Within HSE06@PBE, a nanosheet of arsenic(III) sulfide (As2S3) is found to have a VBM depth below vacuum of 6.2 eV.

CuCdInO3 (P3m1) was studied in r2SCAN, where its lattice parameter a equals 3.304 Å, its lattice constant c equals 7.830 Å, its mass density equals 7.598 g cm⁻³ and its ⟨d_NN⟩ equals 2.202 Å.